thermal ALD of TiN on N/Ti-terminated TiN(100) from Ti(N(CH3)2)3Cp, then NH3, then H2 (doses: 10 Pa for 2 s then 100 Pa for 10 s then 100 Pa for 10 s, with 5 s purges) was studied in a mean-field microkinetic model on rev-vdW-DF2 (worse than guessing on published processes) (remark: this model missed its lab check; the model lacks some of a nitride's states, so a lack of growth may be false; growth from the precursor alone may be false; the model has no sink for the precursor's carbon, so any that stays limits growth; no sign that the precursor is stable; the precursor may go on decomposing, so the real window may end far lower; the film may be impure), where its ALD window upper limit (scan range 50–400 °C) equals 375 °C. Within a mean-field microkinetic model on optB88-vdW//rev-vdW-DF2 (worse than guessing on published processes), thermal ALD of Ir on Ir(100) from Ir(cod)Cp, then H2O (doses: 10 Pa for 2 s then 100 Pa for 10 s, with 5 s purges, cod: 1,5-cyclooctadiene) (remark: this model missed its lab check; the model has no sink for the precursor's carbon, so any that stays limits growth; no sign that the precursor is stable) is found to have an ALD window upper limit (scan range 50–400 °C) of 400 °C.